ZnSiSb<sub>2</sub>(110) slab (I-42d, no. 122), 12.8 Å thick; PBEsol; surface energy σ: 0.63 J m-2